When I2OSi (C2, No. 5) is calculated with HSE06, the calculated direct band gap is 4.52 eV.
When Ba3Ge4K (Imm2, No. 44) is calculated with r2SCAN, the V/N is 32.8 A^3/atom.
When In2TeSe2 (R-3m) is calculated with r2SCAN+rVV10, the V/N is 27.1 A^3/atom.
We ran Boltzmann equation in PET-MAD, on a structure that the potential relaxed and DFT didn't on FePS (P21/c, No. 14) (temperature: 300) and found that its coherence fraction κC/κL at room temperature (MLIP, BTE) is 0.0 %, its MLIP-BTE ratio of four-phonon to total scattering for heat-conducting modes at room temperature is 5 % and its phonon mean-free-path at a normalised accumulated thermal conductivity of 0.5 at room temperature (Peierls–Boltzmann equation, ML interatomic potential) is 75.6 nm.